Simulation summary

compound	symmetry	functional	remark	mean electron mass [electron masses]
MgCd2HgS2Se2	Pm	BLYP	-	0.08
Ca₂ScTaO₆	No. 148	GGA-PBEsol	-	0.80
ScFeB₂O₆	No. 148	r²SCAN	not the ground state	3.25
Na2Li4PSb	Pmm2	HISS+SOC	-	0.53
Ca₂TiGeO₆	No. 225	GGA-PBEsol	doubtful	1.33
SnSiSe₃	No. 14	LDA	-	0.46
ordered Cs₀.₂₅K₀.₇₅HO	No. 1	LDA	-	0.42
MgGa₂SnO₆	No. 164	LDA	-	0.25
MgCd2HgS4	P3m1	HISS+SOC	-	0.19
SnBi4S7	P-3m1	vdW-DF2	-	0.25
Ag3VTe4	P-43m	MN15-L	doubtful	3.15
ordered Ca₂Si₀.₅Ge₀.₅O₄	No. 22	vdW-DF3-opt2	-	0.44
Ca₂CdTeO₆	No. 225	mBEEF	-	0.28
kesterite Cu₂CdGeS₄	-	vdW-DF-C09	-	0.08
CuHg2AlSe2S2	Fmm2	r²SCAN	-	0.07
ScNaTe₂	No. 113	MS-B86bl	doubtful	0.69